We ran r2SCAN+D4 on ScSI in P3m1 and found that its V/N is 28.1 A^3/atom.
We ran DFT-r2SCAN on PdLuAs in P6̄2m and found that its V/N is 18.4 A^3/atom.